First-principles data

r2SCAN gives Al$_2$Cd$_3$BaSi$_2$O$_{10}$F$_2$ (C2, #5) a formation energy per atom of -2.75 eV atom⁻¹.
r2SCAN gives Hf2ReRh (P4/mmm) a formation energy per atom of -0.75 eV atom⁻¹.
r2SCAN predicts that Ni2GeSi (Pmn21) has a formation energy per atom of -0.36 eV atom⁻¹.
HSE06 predicts that Ta$_2$MgO$_6$ (Fddd, #70) has a formation energy per atom of -2.99 eV atom⁻¹.
r2SCAN gives Al$_7$ZnRu$_5$ (P$\bar{1}$, #2) a formation energy per atom of -0.65 eV atom⁻¹.
r2SCAN gives Ir$_8$Ni$_{13}$B$_8$ (Fm$\bar{3}$m, #225) a formation energy per atom of -0.18 eV atom⁻¹.
r2SCAN predicts that Sr$_{15}$SiO$_{16}$ (R3m, #160) has a formation energy per atom of -2.87 eV atom⁻¹.
r2SCAN+rVV10 gives ScRbTe$_2$ (I4/mcm, #140) a formation energy per atom of -1.33 eV atom⁻¹.
HSE06 gives ordered In$_{0.8}$Al$_{0.2}$As (I$\bar{4}$m2, #119) a formation energy per atom of -0.39 eV atom⁻¹.
r2SCAN predicts that ScTa28Sb4Se4 (P-42m) has a formation energy per atom of -0.24 eV atom⁻¹.
r2SCAN predicts that CuSi2P3 (Cmc21) has a formation energy per atom of -0.26 eV atom⁻¹.
r2SCAN predicts that WTl$_4$O$_5$ (P4/n, #85) has a formation energy per atom of -1.44 eV atom⁻¹.
rev-vdW-DF2 gives Li$_2$Cs$_3$GeAsP$_2$ (Cmcm, #63) a formation energy per atom of -0.50 eV atom⁻¹.
r2SCAN+rVV10 gives Cs4Ta2Ni3Zn2As7 (P-4m2) a formation energy per atom of -0.53 eV atom⁻¹.
r2SCAN+U gives V$_9$Sc$_7$O$_{24}$ (P1, #1) a formation energy per atom of -3.13 eV atom⁻¹.
r2SCAN gives Th$_3$CeO$_8$ (I$\bar{4}$3m, #217) a formation energy per atom of -4.07 eV atom⁻¹.
r2SCAN predicts that WTa$_2$Si$_2$N$_6$ (Cmcm, #63) has a formation energy per atom of -0.87 eV atom⁻¹.
r2SCAN predicts that Sn$_6$HgIr$_5$ (P$\bar{3}$m1, #164) has a formation energy per atom of -0.17 eV atom⁻¹.
r2SCAN predicts that Ca4PoSe3 (R-3m) has a formation energy per atom of -2.13 eV atom⁻¹.
r2SCAN gives RhPt5Ge2 (P21/m) a formation energy per atom of -0.33 eV atom⁻¹.
HSE06+D3 gives CuSbAs$_2$ (I$\bar{4}$2d, #122) a formation energy per atom of 0.12 eV atom⁻¹.
r2SCAN predicts that Ti$_5$HfMg$_3$O$_3$N$_6$ (I4mm, #107) has a formation energy per atom of -2.24 eV atom⁻¹.
r2SCAN predicts that Sn$_3$Ga$_4$Hf$_{10}$ (P31m, #157) (ISPIN = 1) has a formation energy per atom of -0.46 eV atom⁻¹.
r2SCAN predicts that NdBCS (Cmce, #64) has a formation energy per atom of -1.21 eV atom⁻¹.